DFT results

formula; symmetry; method; bulk modulus B [GPa]
triclinic ordered Zn0.5Hg0.5SnP1.5Sb0.5; P1; PET-OMAD-S (machine-learned potential); 60